Calculated properties

* Mg2CdAs2 (space group P3m1): r2SCAN+rVV10 density 4.81 g/cm³, energy above competing phases 19 meV/atom, cohesive energy 2.77 eV/atom
* triclinic Tl2SiS3 (space group P-1): r2SCAN density 5.42 g/cm³, energy above competing phases -10 meV/atom, cohesive energy 3.64 eV/atom; vs lab value: density 5.62 g/cm³ (triclinic, calculated from lattice parameters, X-ray)
* monoclinic NbOBr2 (space group C2): r2SCAN density 4.62 g/cm³, energy above competing phases -46 meV/atom, cohesive energy 4.76 eV/atom
* antiperovskite Sc3AlC (space group Pm-3m): r2SCAN density 3.16 g/cm³, energy above competing phases -146 meV/atom, states at Fermi level 0.09 per eV per atom
* TmHgPb (space group P-62m): r2SCAN density 12.17 g/cm³, energy above competing phases 170 meV/atom, states at Fermi level 0.67 per eV per atom
* Mg4ReN5 (space group I4/m): r2SCAN+rVV10 density 6.00 g/cm³, cohesive energy 4.69 eV/atom
* tetragonal Pb2CsF5 (space group I4/mmm): r2SCAN+rVV10 density 7.17 g/cm³, cohesive energy 4.10 eV/atom
* hexagonal Bi3Mg3CaK (space group P-6): r2SCAN+rVV10 density 4.47 g/cm³, energy above competing phases 290 meV/atom, cohesive energy 2.41 eV/atom
* tetragonal Al3Ge5Si2As2 (space group P-4m2): r2SCAN density 4.00 g/cm³, energy above competing phases 36 meV/atom, cohesive energy 3.94 eV/atom, states at Fermi level 0.09 per eV per atom
* monoclinic GaInLa2O6 (space group P21/c): r2SCAN density 7.15 g/cm³, energy above competing phases 24 meV/atom, cohesive energy 5.88 eV/atom
* triclinic W3VKO12 (space group P1), spin-paired calculation: r2SCAN density 5.21 g/cm³, cohesive energy 6.10 eV/atom
* hexagonal ScSb (space group P63/mmc): r2SCAN density 5.38 g/cm³, states at Fermi level 0.15 per eV per atom